DFT results

## tetragonal SrLaCuO4 (space group No. 107)
DFT-r2SCAN results
nearest neighbours (Cu–O): 1.92 Å
nearest neighbours (La–O): 2.37 Å
nearest neighbours (Sr–O): 2.46 Å